Calculated properties

compound & case & functional & remark & result \\
\hline
ZnO(0001) (wurtzite, hydroxylated, 5.6 bridging OH/nm²) & surface Zn atom (bonded to 3 O, and to O of the adsorbate; 1.4 Å below the adsorbate-free surface's top heavy atom) beside the adsorbed product of the step OH* + CF3COOH → O2CCF3* + H2O, at a coverage of 0.92/nm² & PBEsol ΔSCF on r²SCAN+rVV10 geometries & its lab check passed, but had no case like this; the slab has an unscreened polarization field; the slab's own field lowers the top's lines by roughly 0.2 eV against the substrate's; the product may have lower forms & Zn 2p3/2 BE shift from the substrate signal 0.13 eV \\
bare amorphous InGaZnO4 & surface Zn atom (bonded to 3 O, and to F of the adsorbate; 1.8 Å below the adsorbate-free surface's top heavy atom) beside intact adsorbed ClF3, coverage 0.86 per nm² & HSE06 ΔSCF on r²SCAN+rVV10 geometries & its lab check passed, but had no case like this; one small patch, and a learned potential made the glass; partly dissociated, with a bond stretched by over 18%; at best metastable, as a reacted form is lower & Zn 2p3/2 BE shift from the substrate signal 0.52 eV \\
bare Si(100), with buckled dimers (p(2×2)) & Zn atom (in CH3Zn; bonded to C, and to Si of the surface) of reacted ZnMe2 (split into CH3Zn (on Si) and CH3 (on Si)), coverage 0.85 per nm² & HSE06 ΔSCF on r²SCAN+rVV10 geometries & not checked against measurements; other products may be lower & core-level Zn 2p3/2 binding-energy shift (relative to Zn bonded to 2 C in gaseous ZnMe2) -1.31 eV \\